First-principles data

* Cd4SbAsCl2 (I-4): PET-OMat-S (machine-learned potential) lowest zone-center optical phonon frequency (negative if imaginary) 10.06 cm^-1
* silver cadmium indium sulfide AgCd2InS4 (I-42m), under 6 GPa: r2SCAN meta-GGA lowest zone-center optical phonon frequency (negative if imaginary) 18.81 cm^-1
* Nb4CN (C2/m): PET-OMat-S (machine-learned potential) lowest zone-center optical phonon frequency (negative if imaginary) 136.5 cm^-1
* Ga8N5P3 (P3m1): r2SCAN meta-GGA lowest zone-center optical phonon frequency (negative if imaginary) 48.59 cm^-1
* intermetallic La5YAu4Zn2 (I4mm): MACE-MPA-0 (machine-learned potential) lowest zone-center optical phonon frequency (negative if imaginary) 16.89 cm^-1
* zeta′-Au5Sn, uniaxial strain ε = +1.5% along [0001]: HSE06 hybrid DFT lowest zone-center optical phonon frequency (negative if imaginary) 34.84 cm^-1
* GeClBr (C2/m), under 2 GPa: r²SCAN+rVV10 lowest zone-center optical phonon frequency (negative if imaginary) 55.04 cm^-1
* W2N (R-3m), at 8 GPa: PET-OMat-S (machine-learned potential) lowest zone-center optical phonon frequency (negative if imaginary) 125.5 cm^-1
* titanium silicide Ti3Si (Pm-3n): DFT (PBEsol) lowest zone-center optical phonon frequency (negative if imaginary) 170.4 cm^-1
* Be3MgSeTe3 (R3m): r2SCAN meta-GGA lowest zone-center optical phonon frequency (negative if imaginary) 38.97 cm^-1
* intermetallic Y3FeZn2 (P4/mmm): r2SCAN meta-GGA lowest zone-center optical phonon frequency (negative if imaginary) 46.04 cm^-1
* intermetallic TiWIr6 (P4/mmm): PET-OMat-S (machine-learned potential) lowest zone-center optical phonon frequency (negative if imaginary) 116.2 cm^-1
* lanthanum phosphide La2P (Pnnm): HSE06 hybrid DFT lowest zone-center optical phonon frequency (negative if imaginary) 45.60 cm^-1
* InGa5Se5S (Cm), under 4 GPa: rVV10 lowest zone-center optical phonon frequency (negative if imaginary) 50.56 cm^-1
* Sn5Si2C (Cmm2): DFT (PBEsol) lowest zone-center optical phonon frequency (negative if imaginary) -67.10 cm^-1
* Sr3AlO (Pm-3m): DFT-LDA lowest zone-center optical phonon frequency (negative if imaginary) 81.95 cm^-1